DFT results

[PBEsol0] ordered Ge₀.₂₅Si₀.₇₅ (space group P3m1): calculated bandgap = 1.51 eV
[r²SCAN+rVV10] CoNi₂Ge₆ (space group I4/mmm): calculated bandgap = 0.00 eV
[DFT (PBEsol)] ScInSe₂Te, two-dimensional structure: calculated bandgap = 0.24 eV
[GFN1-xTB (tight binding)] TiSi₆C₇ (space group R3m), +1.5% strain applied along the [0001] axis: calculated bandgap = 0.34 eV
[DFT (PBE)] WSeTe, two-dimensional structure: calculated bandgap = 1.35 eV
[HSE06@PBE] GeTe, two-dimensional structure, isotropic in-plane strain of -1.5%: calculated bandgap = 0.57 eV
[DFT-LDA] NiCu7 (space group C2/m), +1.2% biaxial strain in the (001) plane: calculated bandgap = 0.00 eV
[r²SCAN+SOC] HfSe₂, two-dimensional structure, isotropic in-plane strain of -0.5%: calculated bandgap = 1.14 eV